First-principles data

formula & space group & method & remark & result \\
\hline
TiFe2Ni4Zn2Al3 & P-3m1, #164 & r2SCAN & the magnetic order is undecided & magnetic moment 0.31 Bohr magnetons per atom \\
beta-PdH & - & r2SCAN+rVV10 & - & relative energy of the zinc-blende phase -38 meV/atom \\